DFT results

With DFT-PBEsol, we obtain for the hexagonal MoP (11-20) surface (4.8 Å film) an average nearest-neighbor distance of 2.398 Å, a film thickness (nucleus to nucleus) of 3.677 Å and a closest atom–atom distance of 2.338 Å.

Calculations on the WC-type WN (11-20) surface (5.7 Å film) with DFT-PBE yield an average nearest-neighbor distance of 2.106 Å, a film thickness (nucleus to nucleus) of 4.134 Å and a closest atom–atom distance of 2.087 Å.